Simulation summary

Ga2AlP3 [Cm], Cm order with 39% unlike pairs by GGA-PBEsol → energy relative to the Cm ordering with 44% unlike pairs -0.472 meV atom⁻¹
monoclinic Zn₂SSe [Cm] by r²SCAN → energy relative to the Cm ordering with 44% unlike pairs 1.235 meV atom⁻¹